Calculations on the bimolecular gas-phase abstraction step SiH3 + IrCl(CO)3 → SiH3Cl + Ir(CO)3 with CCSD(T)//ωB97X-D3(BJ) (remark: the same calculation in ωB97M-V missed its lab check on transition metals' reaction enthalpies; strong spin-orbit coupling is left out) yield a reaction enthalpy at 298 K of -61.3 kJ/mol. With PW6B95-D3(BJ)//ωB97X-D3(BJ), we obtain for the gas-phase oxidative addition NiCl2 + HBr → NiHBrCl2 (remark: the same calculation in ωB97M-V missed its lab check on transition metals' reaction enthalpies; spin-contaminated; a species has a lower, rearranged form) a reaction enthalpy at 298 K of 165.7 kJ/mol.